According to PBEsol, Hf4InN [P2/m] has a ρ of 12.75 g/cc, a formation energy with respect to competing phases of 75 meV per atom and a total density of states (TDOS) at E_F of 0.51 per eV per atom.

According to G0W0@r²SCAN, ordered Cd0.25Zn0.75Te [P-43m] (atoms: as cut) has a theoretical G0W0 band gap of 2.28 eV.